Calculated properties

crystal  symmetry  system  theory  remark  result
diamond cubic Si  Fd-3m  Au on Si's site next to B on Si's site, charge 0, spin 1, about C1 symmetry, nucleus: Si with 3 Si at 2.34 to 2.37 Å and 1 Au at 2.49 Å, 4.07 Å from the atom with the most spin  HSE06 hybrid DFT  the ground state is unsure  Voronoi spin population of the atom 0.252 electrons; site-projected net spin of s character (PAW sphere) 0.016 electrons; l = 1 component of the spin population in the atom's PAW sphere 0.090 electrons; d-projected spin magnetization within the atom's PAW sphere 0.003 electrons
wurtzite CoO(0001) with 5.7 bridging OH per nm² (a model of cobalt's native oxide) versus methylated amorphous SiO2 (a model of SiOCH), with 2.8 Si-CH3 and 1.4 OH per nm²  -  initial uptake of tricarbonyl(2,3-dimethylbutadiene)ruthenium with no inhibitor, precursor at 10 Pa  transition-state theory on rev-vdW-DF2//r²SCAN+rVV10 (no better than guessing on published processes)  this method missed its lab check on sticking probabilities; first steps on ideal surfaces, not a film's selectivity; one patch of a glass that a learned potential made; the limits are for a further step that takes 1 s or no time; the slab may have a lower form; this approach missed its lab check on selectivity; this method nearly closes the oxide's gap; uptake on SiOCH may be too low; uptake on oxidised Co may be too low  lower limit of log10 of the uptake rate on oxidized Co over that on SiOCH at 150 °C 0.9; lower limit of log10 of the uptake rate on oxidized Co over that on SiOCH at 250 °C 0.6; lower limit of log10 of the uptake rate on oxidized Co over that on SiOCH at 350 °C 0.6; log10(r<sub>ox</sub>-Co/r_SiOCH) upper bound (150 °C) 2.4; log10(r<sub>ox</sub>-Co/r_SiOCH) upper bound (250 °C) 4.2; log10(r<sub>ox</sub>-Co/r_SiOCH) upper bound (350 °C) 4.0
decomposition of Zn(C<sub>2</sub>H<sub>5</sub>)* to Zn* + C<sub>2</sub>H<sub>5</sub>* over Ir(111)  -  -  harmonic transition-state theory on rev-vdW-DF2  this method missed its lab check on barriers; no saddle, as the path falls straight to the products  log10 of the rate constant of the forward reaction in s⁻¹ at 200 °C 9.4; log10 of the rate constant of the forward reaction in s⁻¹ at 300 °C 9.7; log10 of the rate constant of the forward reaction in s⁻¹ at 400 °C 9.8; log10 of the site-normalized backward rate constant in s⁻¹ at unit coverages, 300 °C 8.8
hydrogenated amorphous silicon carbide (SiC:H) with 42% H (modelled as Si40C44H60)  -  reaction Si-H + NH3 → Si-NH2 + H2 of one molecule with one Si-H bond, at one 1.49 Å bond picked as typical, with the attacked Si bonded to 2 H and 2 C, and the leaving H to 1 Si  PBE0-D3(BJ) on r²SCAN+rVV10 geometries  the glass is a bond-switching model  calculated supercell bandgap at the Γ point prior to insertion of the molecule 4.32 eV; calculated Γ-point band gap of the supercell in the pre-reaction complex 4.30 eV; calculated transition-state band gap at Γ 4.26 eV; calculated band gap E<sub>g</sub> of the simulation cell (Γ point, product) 4.29 eV
bare a-InGaZnO<sub>4</sub>  -  surface O atom (bonded to Ga, Zn and In, and to Al of the adsorbate; 1.7 Å below the adsorbate-free surface's top heavy atom) beside intact adsorbed AlCl3, θ = 0.86 nm⁻²  HSE06 ΔSCF on r²SCAN+rVV10 geometries  its lab check passed, but had no case like this; one small patch, and a learned potential made the glass  O 1s XPS binding energy referred to the vacuum level of the surface before adsorption and calibrated to a single measured peak 536.86 eV; binding energy offset of the oxygen 1s photoemission peak from the substrate's own peak 0.82 eV
bare ruthenium(0001)  -  reaction [C2H3O2]* + Ru(C6H6)(chd) → [C2H3O2]Ru(C6H6)* + chd (Ru(C6H6)(chd) = (benzene)(1,3-cyclohexadiene)ruthenium) at a full inhibitor layer of acetic acid (bound by AcOH → C2H3O2* + ½ H2; 7.6 per nm²), less one molecule per cell,, 1.57 nm² supercell  r²SCAN+rVV10  not checked against measurements; from a constrained structure, not a true saddle  energy of the transition state with respect to the separated reactants 2.30 eV; activation barrier from the adsorbed state 2.84 eV
the gas-phase reaction Ti(NMe2)3(StBu) → Ti(NMe2)3 + StBu  -  -  ωB97M(2)//PBE0-D3(BJ)  not checked against measurements  BDE at 298 K 347.7 kJ mol⁻¹
4H-SiC:B (P63mc, [B] = 1.3×10²¹ cm⁻³, 2.78% of Si sites)  -  uncharged dopants in a regular array, each on a hexagonal site next to 4 carbon atoms, r2SCAN lattice as before doping, 3m symmetry at the dopant, SOC ignored  r2SCAN meta-GGA  not checked against measurements; another form is close in energy, and other methods may prefer it  depth of the Fermi level below the VBM 0.190 eV; Fermi level position below the conduction band minimum 2.749 eV
beta-N<sub>4</sub>Si<sub>3</sub>  -  (B<sub>Si</sub>–C<sub>Si</sub>) defect complex, charge 0, spin 1/2, about C1 symmetry, nucleus: Si with 4 N at 1.72 to 1.73 Å, 1.72 Å from the atom with the most spin, the higher in isotropic coupling's size of 2 such  DD-PBE0 on HSE06 geometries  -  Voronoi spin population of the atom 0.008 electrons
In-Ga-Zn oxide (amorphous, 1:3:2 metal atomic ratio)  -  Ga atom (bonded to 4 O; 3.37 Å from the defect) at interstitial H (charge -1; as a hydroxyl; nearest metals Zn at 2.4 Å, In at 2.7 Å, Ga at 2.7 Å, Zn at 2.7 Å and In at 2.8 Å)  LAK on r²SCAN geometries  such values missed their lab check; a learned potential made the glass; metals trap two of the electrons, and in HSE06 such forms are almost never as stable as charge +1; includes a lasting rearrangement of the glass  NQCC C_Q for Ga-71 20.2 MHz
amorphous Al2O3 on amorphous InGaZnO4  -  model's only O atom bonded to two Al in the amorphous Al2O3 in a stack  PBEsol on HSE06 geometries  atoms' shifts narrowly missed their lab check; one small model of the interface; the band offset between the layers probably has the wrong sign  O 1s initial-state CLS with respect to the average line position in the a-InGaZnO<sub>4</sub> interior -1.64 eV
e + AlF<sub>2</sub>I → I + AlF<sub>2</sub>+ + 2e (dissociative ionization, gas phase)  -  -  r²SCAN-D4//ωB97X-D3(BJ)  not checked against measurements  0 K thermochemical limit for the reaction 12.21 eV
the aqueous cleavage of the Ta-O bond of TaO(OH)2-OTaO(OH)2 (a cluster model of Ta2O5) by F⁻  -  3 further explicit waters, etchant at 1 mol/L, a path on which the metal first binds the new group  LC-ωPBE-D3(BJ)/SMD//B3LYP-D4  this method missed its lab check; includes the metal's uptake of water; the metal may hold too few waters; forms with a further bridge, which can be much lower, were left out  free energy of the pre-reaction complex with respect to the isolated reactants at 25 °C -53.2 kJ mol⁻¹; ΔG of TS1 for Ta-F bond formation at 25 °C with respect to the separate reactants -34.6 kJ mol⁻¹; Gibbs free energy of the intermediate (bond intact, new non-water ligand on the metal) relative to the separated reactants at 25 °C -88.6 kJ mol⁻¹; ΔG‡(TS2) with respect to the separated reactants for Ta–O bond scission at 25 °C -31.1 kJ mol⁻¹; G(product complex) − G(separated reactants) at 25 °C -66.6 kJ mol⁻¹
all-amorphous Al<sub>2</sub>O<sub>3</sub>-on-InGa<sub>3</sub>Zn<sub>2</sub>O<sub>8</sub> stack  -  In atom (bonded to 5 O at 2.04 to 2.30 Å; 2.8 Å from the defect's centre; 2.4 Å into the amorphous InGa3Zn2O8 from the interface) at an O vacancy with added 2 H (charge +2; 0.9 Å into the amorphous InGa3Zn2O8 from the interface) in a stack  HSE06 ΔSCF  atoms' shifts narrowly missed their lab check; one small model of the interface; includes a wider rearrangement of the stack  In 3d binding energy shift relative to the average inside the defect-free amorphous InGa<sub>3</sub>Zn<sub>2</sub>O<sub>8</sub> 0.36 eV
subsurface interstitial Cl under the Rh(100) surface  -  1.7 Cl atoms/nm², most stable site 2.15 to 4.3 Å deep  r²SCAN+rVV10 on rescaled rev-vdW-DF2 geometries  the same calculation in rev-vdW-DF2 missed its lab check on pure metals; a host atom moved far off its site  ΔE<sub>abs</sub> = E(host + Cl) + ½ E(H<sub>2</sub>, gas) − E(host) − E(HCl, gas) 5.33 eV; energy with respect to surface-adsorbed Cl 7.07 eV
reaction Sc(CH3NC(CH3)NCH2)(Me-amd)* → Sc(Me-amd)* + CH3NC(CH3)NCH2* on Al/Sc-terminated Al3Sc(111)  -  Me-amd: N,N'-dimethylacetamidinate  optB88-vdW//rev-vdW-DF2  the same calculation in rev-vdW-DF2 missed its lab check  forward barrier E<sub>a</sub>,fwd, referenced to the adsorbed reactant 0.92 eV
CF<sub>2</sub>CCHC(CF<sub>2</sub>)O adsorbed on Al-terminated theta-CuAl<sub>2</sub>(001)  -  -  rev-vdW-DF2  some starts fell apart, so it may be short-lived  shortest interfacial O–Al bond, adsorbate O to surface Al 2.03 Å; shortest interfacial C–Al bond, adsorbate C to surface Al 2.00 Å; O–C bond length in the adsorbate 1.34 Å; longest intra-adsorbate C-C bond length 1.52 Å; maximum C-F bond length within the adsorbate 1.42 Å
ion-pair production in the gas phase (e + GeH<sub>2</sub>(CO) → CO⁺ + GeH<sub>2</sub>⁻ + e)  -  -  r²SCAN-D4//ωB97X-D3(BJ)  not checked against measurements  0 K thermochemical limit for the reaction 13.59 eV
clean anatase TiO<sub>2</sub>(101)  -  O atom (in MoO2; bonded to Mo) of the adsorbed product of the step MoO2Cl* → MoO2* + Cl* (earlier: MoO2Cl2 dissociates at its bond to Cl), θ = 0.86 nm⁻²  HSE06 ΔSCF on r²SCAN+rVV10 geometries  its lab check passed, but had no case like this; the product may have lower forms  O 1s XPS binding energy referred to the vacuum level of the surface before adsorption and calibrated to a single measured peak 536.17 eV; binding energy offset of the oxygen 1s photoemission peak from the substrate's own peak 0.53 eV
gas-phase dissociative ionization e⁻ + IrCp2 → IrCp⁺ + Cp + 2 e⁻  -  -  r²SCAN-D4//ωB97X-D3(BJ)  not checked against measurements  0 K thermochemical limit for the reaction 11.02 eV
4H polytype of SiC (P6₃mc) in which germanium occupies 1.56% of the carbon sites (7.6×10²⁰ dopants per cm³)  -  uncharged dopants in a regular array, each on a quasi-cubic site next to 4 silicon atoms, r2SCAN lattice as before doping, 3m symmetry at the dopant, SOC ignored  TASK on r²SCAN geometries  not checked against measurements; another form is close in energy, and other methods may prefer it; the valence band edge is ill-defined  calculated average in-gap impurity band energy relative to the VBM 0.26 eV; calculated low-energy edge of the impurity band in the forbidden gap, measured from the VB top -0.01 eV; calculated upper edge of the in-gap impurity band relative to the VBM 0.45 eV; in-gap impurity band filling 100 %; Ge contribution to the impurity band in the band gap 24 %; contribution of the atoms neighboring Ge to the in-gap impurity band 16 %
α-Al<sub>2</sub>O<sub>3</sub>  #167  Ag<sub>i</sub> migration, path: the lowest for long-range travel, charge +2  DFT (PBEsol)  a rival form or path lies close; not checked against measurements  migration volume (positive if pressure raises the barrier) 4.9 Å³
hexagonal GaN  -  (O<sub>N</sub>–P<sub>N</sub>) defect complex, charge +1, atom: O with 4 Ga at 2.01 to 2.03 Å, part of the defect  HSE06 ΔSCF on r²SCAN geometries  such values missed their lab check  O 1s BE shift referenced to the oxygen-on-nitrogen defect with charge +1 -0.04 eV
clean (111) surface of copper  -  P atom (bonded to 3 C, and to Cu of the surface) of intact adsorbed PMe3, θ = 1.14 nm⁻²  r²SCAN+rVV10  -  d(P–C) 1.83 Å; d(P–Cu_surf) 2.23 Å; height above the topmost non-hydrogen atom of the adsorbate-free surface 2.4 Å